Simulation summary

HSE06 run on monoclinic HfO4Zr (Pc), complex of an O vacancy and a C atom occupying an O lattice site, polar orthorhombic phase, Hf and Zr in alternate (001) planes, charge +3, spin 1/2, on the O site with 1 Hf and 2 Zr at a mean 2.11 Å and the O site with 2 Hf and 1 Zr at a mean 2.11 Å, about C1 symmetry, nucleus: O with 1 C at 1.40 Å, 1 Hf at 2.17 Å and 2 Zr at 2.21 to 2.28 Å, 1.4 Å from the atom with the most spin finished: isotropic hyperfine parameter a for ¹⁷O = -9.20 MHz, ¹⁷O dipolar hyperfine coupling T (A∥ = a_iso + 2T) = -15.9 MHz, electric quadrupole interaction constant eQV_zz/h of O-17 = -6.37 MHz, η_EFG = 0.18, Voronoi spin population of the atom = 0.095 electrons, s contribution to the site's PAW-sphere spin magnetisation = 0.001 electrons
HSE06 ΔSCF on r2SCAN geometries run on non-crystalline In-Ga oxide of metal composition In:Ga = 1:1, O atom (neighbours Ga at 1.81 Å (which has 4 O), In at 2.08 Å (5 O), In at 2.20 Å (6 O); 2.58 Å from the defect) at interstitial H (charge -1; as H on metal; nearest metals In at 1.8 Å, Ga at 2.7 Å, In at 2.8 Å, Ga at 2.9 Å and Ga at 3.1 Å) (remark: not checked against measurements; a learned potential made the glass; usually not the lowest form at this charge; without the cell's charged background, about 0.2 eV higher per unit of positive charge) finished: O 1s chemical shift in binding energy, referenced to the average of all O sites in the defect-free film = -0.47 eV